Computed values

CuSn(OH)6 in P-1, triclinic was studied in r2SCAN+rVV10, where its V/N equals 8 Å³ per atom.